Computed values

Calculations on the etch step (*N)2SiF2 + HF(g) + H2O(g) → (*N)SiF3 + *NH + H2O(g) (HF breaking the Si-N back bond, with H2O as the proton's relay; once the site has reacted with 1 HF; the site also has a dative bond to *NH2) on β-Si<sub>3</sub>N<sub>4</sub>(0001) with a mixed termination of 6.0 OH nm⁻² and 6.0 NH nm⁻² (1.50 nm² slab model) with RPBE//r²SCAN+rVV10 (remark: not checked against measurements; the surface is metastable, as it has a lower form) yield a co-adsorption energy of both molecules before reaction (negative if bound) of -0.88 eV, a reaction energy (from the separated reactants to the separated products) of 0.11 eV and a reaction energy (from the separated reactants to the adsorbed products, before desorption) of -0.08 eV.

Calculations on the isolated neutral Os–Tl diatomic system (lowest state found, V(r)/(Z_1Z_2e²/4πε_0r)) with scalar-relativistic r²SCAN (remark: not checked against measurements; lacks spin-orbit coupling, which matters here) yield a screening function (2 Å apart) of 6.25e-05, a screening function (2.2 Å apart) of -1.47e-05 and a screening function (2.4 Å apart) of -5.39e-05.

With r²SCAN ΔSCF on r²SCAN+rVV10 geometries, we obtain for an Al atom (bonded to 3 C, and to O of the surface) of intact adsorbed AlMe3 on α-quartz SiO<sub>2</sub>(10-10) surface with vicinal silanols at 7.6 per square nanometre (adsorbed at an areal density of 0.76/nm²) (remark: its lab check passed, but had no case like this; its calibration, in a metal, may not carry over) a core-level Al 2p3/2 binding energy (from the vacuum level of the adsorbate-free surface, calibrated to one measured line) of 77.99 eV.

With G0W0@ωB97X-D3(BJ)//ωB97X-D3(BJ), we obtain for gaseous InMe2(SiCl3) (name: dimethyl(trichlorosilyl)indium) a binding energy of occupied level 1 (counted from the highest, with levels of like energy grouped) of 9.3 eV.

Calculations on Nb [Im-3m] (under (112)[11-1] shear, all other stress components relaxed) with r²SCAN (remark: the structure may change to another form before the highest stress) yield a distance between the Nb-Nb neighbours that the load stretches most (at 28% shear strain) of 3.325 Å.

Calculations on an O atom (bonded to 2 Ga and 1 Zn; 1.90 Å from the defect) at interstitial H (charge +1; as a hydroxyl; nearest metals Zn at 2.5 Å, Ga at 2.6 Å, In at 2.6 Å, In at 2.7 Å and In at 2.7 Å) in amorphous 2:3:1 indium-gallium-zinc oxide with r²SCAN (remark: such values missed their lab check; a learned potential made the glass) yield a quadrupole coupling C_Q of ¹⁷O of 5.86 MHz and a field-gradient asymmetry η of 0.14.

Calculations on a Co-on-Sn substitution (CoSn) in rutile SnO<sub>2</sub> (spin magnetic moments of 1 and 2 μB in charge states 0 and -1, respectively, metastable in charge state -1) with HSE (remark: a lower electronic state was found; from an extrapolated curve; such barriers missed their lab check, and real ones can be far lower) yield a classical capture barrier from the configuration-coordinate curves (electron capture at charge 0) of 0.03 eV.

With r²SCAN, we obtain for Ti2AlC [P63/mmc] (MAX-phase structure, in tension along [2-1-10], other stresses relaxed) a transverse strain (perpendicular to the load and to [0001], at 1% tensile strain) of -0.2 %, a transverse strain (perpendicular to the load and to [0001], at 2.5% tensile strain) of -0.4 %, a transverse strain (perpendicular to the load and to [0001], at 5% tensile strain) of -0.8 %, a transverse strain (perpendicular to the load and to [0001], at 7.5% tensile strain) of -1.2 %, a transverse strain (perpendicular to the load and to [0001], at 10% tensile strain) of -1.6 % and a transverse strain (perpendicular to the load and to [0001], at 12.5% tensile strain) of -2.1 %.

With optB88-vdW//rev-vdW-DF2, we obtain for AlH3(N(CH3)3) adsorbed on Al/Ni-terminated NiAl(110) precovered with 3.0 Me-amd per nm² (1.64 nm² cell, Me-amd: N,N'-dimethylacetamidinate) (remark: a rough estimate, and no saddle) an energy to press the molecule through the layer, relative to the gas of 0.68 eV.

With LDA, we obtain for layered hexagonal (held flat) Al0.75Sc0.25N with Zr on 6.25% of the cation sites and compensating vacancies on 2.08% of the cation sites (clamped to the wurtzite phase's (0001) plane at +1% biaxial strain, one quasi-random Al32Sc12Zr3N48 cell) (remark: not checked against measurements) a lattice constant a of 3.293 Å and a lattice constant c of 4.385 Å.

With PBEsol on rescaled RPBE geometries, we obtain for S trapped at a vacancy in Co [Fm-3m] (ferromagnetic, S next to 12 Co, including the vacancy's formation, S taken from H2S with release of H2) (remark: not checked against measurements) a solution energy (without zero-point energy) of 0.36 eV.

Calculations on Sb on the Si site at the coincidence interface between B20 CoSi(001) and N-terminated TiN(111) (solute on an Si site 1.0 Å from the interface, one per 1.15 nm², 6:15 cell match, 0° rotation, TiN strain 1.5% and -2.4%) with r²SCAN (remark: not checked against measurements; an idealized interface, with no sites tried inside the TiN; r2SCAN probably overstates its magnetism; may not be fully relaxed; the host has moments that may be an artifact; the interface was relaxed in a higher electronic state) yield a segregation energy from a substitutional site in bulk CoSi (negative if bound) of -1.52 eV.

With HSE06 on r²SCAN geometries, we obtain for an In atom (neighbours O at 2.04, 2.13, 2.13, 2.17 and 2.17 Å; nearest metal Zn at 3.01 Å; 4.26 Å from the defect) at an O vacancy with one H 2.6 Å away (charge 0; as H on metal; the missing O was bonded to 1 Ga and 3 Zn; the metals nearest to the vacant site are Ga at 2.0 Å, Zn at 2.3 Å, Zn at 2.6 Å, Zn at 2.8 Å and Zn at 3.3 Å) in low-density amorphous InGaZnO<sub>4</sub> (5.53 g/cm³) (remark: not checked against measurements; a learned potential made the glass; the structure isn't a minimum in HSE06; it may ionize in a larger cell; this method's Ga and In couplings were 30 to 70% too small in two measured radicals; the isotropic part lacks core polarization; this form is never the stable one in HSE06) an isotropic ¹¹⁵In hyperfine coupling of 281 MHz, a principal ¹¹⁵In hyperfine value (smallest in size) of 278 MHz, a principal ¹¹⁵In hyperfine value (middle in size) of 279 MHz and a principal ¹¹⁵In hyperfine value (largest in size) of 287 MHz.

Calculations on individual V atom on a free-standing 1H-MoTe<sub>2</sub> monolayer in which O occupies one Te site of the upper Te plane with RPBE on r²SCAN+rVV10 geometries (remark: not checked against measurements; a trap on the path costs more to leave; from below, a trap on the path costs more to leave) yield a barrier to pass through the sheet from where it lands (from above) of 1.22 eV and a barrier to pass through the sheet from where it lands (from below) of 0.70 eV.

With PBEsol ΔSCF on r²SCAN+rVV10 geometries, we obtain for a C atom (bonded to 3 H and N; one of 2 alike) of intact adsorbed SiMe3(NMe2) on bare a-Al<sub>2</sub>O<sub>3</sub> (adsorbed at an areal density of 0.90/nm²) (remark: its lab check passed, but had no case like this; one small patch, and a learned potential made the glass; at best metastable, as a reacted form is lower) a core-level C 1s binding energy (from the vacuum level of the adsorbate-free surface, calibrated to one measured line) of 291.68 eV.

Calculations on solute Be atoms in MoC [P-6m2] (chemical-potential range limited by precipitation of the pure elements or by vacancies forming spontaneously, without other compounds as competing phases) with PBEsol on r²SCAN geometries (remark: not checked against measurements) yield an equilibrium activation energy of diffusion as an interstitial, from its most stable site (Mo-rich) of 4.35 eV and an equilibrium activation energy of diffusion as an interstitial, from its most stable site (C-rich) of 4.35 eV.

With r²SCAN, we obtain for a Mg–F defect pair (Mg<sub>Ga</sub>–F<sub>i</sub>) in wurtzite GaN (charge 0, atom: F with 1 N at 1.51 Å and 1 Mg at 1.86 Å, part of the defect) a Bader charge of F (ground state) of -0.54 e.

Calculations on a single H adatom on bare WC(0001), ending in W with RPBE (remark: the same calculation in r2SCAN+rVV10 missed its lab check on barriers) yield a hopping diffusion barrier in the easiest direction of 0.352 eV.

With r²SCAN, we obtain for a Si dangling bond (backed by three C) near the interface of SiO2 on the polar faces of 4H-SiC (model 3) (0.6 Å into the 4H-SiC from interface 1, the Si face, (0001), of 4H-SiC against SiO2, total charge 0, reaction: Si• + H2O → Si-OH + H) (remark: one path at one site in one model; the released atom ends up bonded, not free; the top is that of the reactants' approach, before the bond breaks; not checked against measurements) a forward barrier of 0.17 eV and a reverse barrier of 2.56 eV.

With GGA-PBEsol, we obtain for Hf randomly substituted for Rh in Rh [Fm-3m] (c = 12.0/100 per lattice site) a density of 13.1 g/cm³ and a volume change from the perfect crystal with as many sites (uncertain by 0.5 points or more) of 5.2 %.

With PBEsol ΔSCF on HSE06 geometries, we obtain for a Si atom (bonded to 1 O at 1.62 Å and 3 N at 1.73 to 1.79 Å; bonded to the added O; 3.1 Å into the amorphous Si3N4 from the interface) at interstitial O (charge 0; 2.9 Å into the amorphous Si3N4 from the interface) in a stack of SiO<sub>2</sub>/Si<sub>3</sub>N<sub>4</sub> (remark: atoms' shifts narrowly missed their lab check; one small model of the interface; atoms move off their sites; the frozen core made Si's shifts 12% too large in test molecules) a core-level Si 2p binding-energy shift (relative to the mean line inside the amorphous Si3N4 without the defect) of 0.62 eV, an initial-state part of the Si 2p shift (relative to the mean line inside the amorphous Si3N4 without the defect) of 0.46 eV and a final-state (screening) part of the Si 2p shift (relative to the mean line inside the amorphous Si3N4 without the defect) of 0.16 eV.

Calculations on a primary knock-on nitrogen atom in BN (h-BN structure, bonded to 3 B, 192-atom cell, 0 K, r2SCAN+rVV10 lattice parameters, PKA direction [0.76 -1 0.24 -0.22] in four-index notation, 24° off-bond, 0.6 Å impact parameter on the B atom 1.3 Å ahead, individual trajectory, recoil energy 32.6 eV) with r²SCAN molecular dynamics yield a number of vacant B sites left of 0.00, a number of vacant N sites left of 1, a number of atoms left out of place (interstitial, shifted or on another element's site) of 2, a number of atoms that took a like atom's site of 0.00 and a final distance of the struck atom from its site of 2.5 Å.

With HSE, we obtain for an O vacancy with added 2 H near the interface of amorphous HfO2 on amorphous SiO2 (5.5 Å into the amorphous HfO2 from interface 1) (remark: one site in one model; the passivant doesn't stay bonded at the defect) a net spin moment (charge state +4) of 0.00 μB.

With PBEsol ΔSCF on r²SCAN+rVV10 geometries, we obtain for a C atom (bonded to H and 2 C, and to Mo of the surface; C-C 1.43 to 1.46 Å, C-surface Mo 2.21 Å; one of 2 alike) of intact adsorbed benzaldehyde on bare Mo(110) surface (adsorbed at an areal density of 0.89/nm²) (remark: not checked against measurements) a core-level C 1s binding-energy shift (relative to C bonded to H and 2 C in gaseous benzaldehyde, C-C 1.38 to 1.39 Å, after adding the adsorbate-free surface's work function) of -1.98 eV.

With optB88-vdW on rev-vdW-DF2 geometries, we obtain for an ordered monolayer of the thiol C7H8S (R-SH → RS* + ½ H2, R = benzyl) on bare Ta(110) (5.21 molecules per nm², 2 per cell) (remark: not checked against measurements; noisy by about 0.05 eV) a work function of the uncoated surface of 4.99 eV.

With r²SCAN ΔSCF on r²SCAN+rVV10 geometries, we obtain for a surface Cu atom (bonded to 8 Cu, and to Cl and Si of the adsorbate; 0.1 Å above the adsorbate-free surface's top heavy atom; one of 2 alike) beside reacted SiHCl3 (split into Cl2HSi (on Cu) and Cl (on Cu)) on bare Cu(100) surface (adsorbed at an areal density of 0.99/nm²) (remark: its lab check passed, but had no case like this; other products may be lower) a core-level Cu 2p3/2 binding energy (from the Fermi level, calibrated to one measured line) of 932.66 eV, a core-level Cu 2p3/2 binding-energy shift (relative to the substrate's own line) of -0.15 eV, an initial-state part of the Cu 2p3/2 shift (relative to the substrate's own line) of -0.38 eV and a final-state (screening) part of the Cu 2p3/2 shift (relative to the substrate's own line) of 0.23 eV.

With HSE06 ΔSCF on r²SCAN+rVV10 geometries, we obtain for a C atom (in C4F4; bonded to 2 F and C, and to O of the surface) of reacted hexafluorobutadiene (split into C4F4 (on Hf and O) and 2 × F (on Hf)) on bare monoclinic HfO2(001) (coverage 0.95 per nm²) (remark: its lab check passed, but had no case like this; the surface is metastable, as it has a lower form; other products may be lower; less sure, as electrons probably drifted into a level that the hole pulls down) a core-level C 1s binding energy (from the vacuum level of the adsorbate-free surface, calibrated to one measured line) of 296.92 eV.

With HSE, we obtain for a vanadium-on-Ti substitution in anatase TiO<sub>2</sub> [I4<sub>1</sub>/amd] (charge +2, spin 1/2, about C1 symmetry, nucleus: O with 2 Ti at 2.07 to 2.23 Å and 1 V at 2.09 Å, with the most spin) (remark: a lower, rearranged state exists) a net p spin on the atom (in its PAW sphere) of 0.711 electrons.

Calculations on an O atom (bonded to 3 In and 1 Ga; 3.77 Å from the defect) at an O vacancy holding two H (charge 0; as two H on metals; the missing O was bonded to 1 In, 2 Ga and 1 Zn; nearest metals Ga at 1.7 Å, Zn at 1.8 Å, In at 2.2 Å, Ga at 3.1 Å and In at 3.7 Å) in amorphous 2:1:1 indium-gallium-zinc oxide with LAK on r²SCAN geometries (remark: such values missed their lab check; a learned potential made the glass) yield a quadrupole coupling C_Q of ¹⁷O of 1.54 MHz.

Calculations on interstitial N in HfZrO4 [Pc] (net spin 0 μB at charge +3 and 1 μB at charge +2, in a metastable form at charge +3) with HISS (remark: such values missed their lab check) yield a relaxation energy (charge +3, from the geometry of charge +2) of 1.62 eV, a Huang Rhys factor (charge +3, from the geometry of charge +2) of 41, an effective phonon energy (charge +3, along the +3/+2 configuration coordinate) of 35 meV, a relaxation energy (charge +2, from the geometry of charge +3) of 1.54 eV, a Huang Rhys factor (charge +2, from the geometry of charge +3) of 34 and an effective phonon energy (charge +2, along the +3/+2 configuration coordinate) of 41 meV.

Calculations on a N-on-O substitution (NO) in corundum-type Ga<sub>2</sub>O<sub>3</sub> (+5 charge state, N relaxes to an interstitial-like position next to the vacated site) with GGA-PBEsol (remark: its small supercell probably lowers the symmetry) yield an on-site force constant of N (softest direction) of 5.1 eV/Å², an on-site force constant of N (intermediate direction) of 47.3 eV/Å² and an on-site force constant of N (stiffest direction) of 50.0 eV/Å².

Calculations on Hf<sub>0.5</sub>Zr<sub>0.5</sub>O<sub>2</sub> (polar orthorhombic Pca2₁) doped with Lu on 6.25% of the cation sublattice and charge-balanced by vacancies on 1.56% of O sites (ε = +2% (biaxial), (111) film, Hf<sub>15</sub>Zr<sub>15</sub>Lu<sub>2</sub>O<sub>63</sub> SQS supercell, uniform P reversal along the tetragonal-mediated path) with GGA-PBEsol (remark: not checked against measurements) yield a switching barrier of 30.7 meV per formula unit, an energy of the reversed state relative to the start, with the dopants left in place of 6.8 meV per formula unit and a spontaneous polarization (half the charge switched along c) of 44.8 μC/cm².